Q: What does HSE06 hybrid DFT give for Au_Ga in monoclinic InGaZnO₄ (indium gallium zinc oxide) (P2/m, no. 10) (Ga and Zn ordered in rows, charge +1, spin 1/2, about Cs symmetry, nucleus: Zn with 4 O at 1.95 to 2.00 Å, 2.0 Å from the atom with the most spin, mean of 2 alike) (remark: the isotropic part lacks core polarization)?
A: The a_iso(⁶⁷Zn) is -11.1 MHz and the b(⁶⁷Zn) (hyperfine convention A∥ = a + 2b) is 1.92 MHz.

Task: estimate the DD-PBE0 on HSE06 geometries result for the (N_O + Hᵢ) complex in wurtzite zinc monoxide (P6₃mc, no. 186) (charge +1, spin 1/2, about Cs symmetry, nucleus: Zn with 3 O at 1.96 to 1.98 Å and 1 N at 1.98 Å, 1.98 Å from the atom with the most spin, mean of 2 alike) (remark: the isotropic part lacks core polarization).
Answer: a_iso(⁶⁷Zn) -21.3 MHz and b(⁶⁷Zn) (hyperfine convention A∥ = a + 2b) -2.17 MHz